Calculated properties

compound; symmetry; case; method; remark; specific surface energy [J m⁻²]; experiment
1T-PdTe2; -; (10-10) face, 17.7 Å slab; WC; doubtful: it includes the strain energy of another functional's geometry; 0.68; -
zincblende AlAs; -; (110) face, 14.1 Å slab; PBEsol; doubtful: it includes the strain energy of another functional's geometry; 0.82; -
titanium molybdenum nitride (TiMoN2); P-3m1, #164; (10-10) face, 4.9 Å slab; SevenNet-0 (machine-learned potential); -; 1.14; -
tungsten molybdenum silicide (W2MoSi6); Immm, #71; (001) face, 14.5 Å slab; r2SCAN; doubtful: it includes the strain energy of another functional's geometry; 2.90; -
ordered Ta0.5Nb0.5C; P-3m1, #164; (10-10) face, 16.2 Å slab; SevenNet-0 (machine-learned potential); -; 2.08; -
ordered Mg0.5Zn0.5O; P3m1, #156; (11-20) face, 8.2 Å slab; rigid-ion Morse (force field); -; 1.27; -
HfSn2; P6222; (0001) surface, 7.7 Å film; PET-OMAD-S (machine-learned potential); -; 1.24; -
copper antimonide (Cu2Sb); P4/nmm, #129; (001) face, 18.4 Å slab; PBEsol+D3(BJ); doubtful: it includes the strain energy of another functional's geometry; 1.28; -
ordered Hf0.5Zr0.5O2; Pmmn, #59; (010) face, 5.4 Å slab; PBEsol; doubtful: it includes the strain energy of another functional's geometry; 1.87; -
intermetallic InSn; P4/mmm, #123; (110) face, 4.7 Å slab; r2SCAN; -; 0.48; -
TiSiGe; F222, #22; (110) face, 8.4 Å slab; r2SCAN; doubtful: it includes the strain energy of another functional's geometry; 1.96; -
zincblende AlSb; -; (110) face, 6.5 Å slab; LDA; -; 0.74; -
beta-Si3N4; -; (0001) face, 7.3 Å slab; WC; -; 3.00; Si3N4 (phase not stated): mean surface energy = 1.8 J/m² (clean powder)
α-Zr; P6_3/mmc, #194; (0001) face, 10.3 Å slab; PBE; -; 1.62; Zr (α (hcp), P63/mmc): mean surface energy = 1.9 J/m²
NbP; I41md; (110) surface, 5.9 Å film; vdW-DF-C09; doubtful: it includes the strain energy of another functional's geometry; 2.68; -
intermetallic Au2CuSn3; P-3m1, #164; (10-10) face, 11.1 Å slab; PBE; doubtful: it includes the strain energy of another functional's geometry; 0.66; -
nickel silicide (NiSi); Pmmn, #59; (001) face, 4.7 Å slab; PET-OMat-S (machine-learned potential); -; 1.74; -
ordered Ga0.5Al0.5; Cm, #8; (010) face, 4.5 Å slab; MACE-MPA-0 (machine-learned potential); -; 0.71; -
intermetallic RuNi; R-3m, #166; (11-20) face, 5.2 Å slab; PET-OMat-S (machine-learned potential); -; 2.42; -
Te; Cmmm, #65; (100) face, 11.3 Å slab; optB88-vdW; -; 0.41; -
ordered Ge0.5Si0.5O2; P2_1/c, #14; (010) face, 6.6 Å slab; PBEsol; doubtful: it includes the strain energy of another functional's geometry; 1.13; -
hexagonal CdTe; -; (10-10) face, 15.9 Å slab; r2SCAN+D4; doubtful: it includes the strain energy of another functional's geometry; 0.32; -
layered LiCoO2; -; (11-20) face, 5.6 Å slab; LAK; doubtful: it includes the strain energy of another functional's geometry; 2.54; -
RhCo; P-6m2; (11-20) surface, 8.0 Å film; RPBE; doubtful: it includes the strain energy of another functional's geometry; 2.27; -